The C-As pair (C_i–As_Si) in diamond cubic silicon (Fd-3m, No. 227) (charge -1, Cs symmetry, local vibrational mode: the 2nd highest of 2, mainly a stretch of As-C) was studied in PBEsol at r2SCAN's lattice, where its harmonic mode frequency ω (64-site supercell, Brillouin zone sampled at one point) equals 717 1/cm.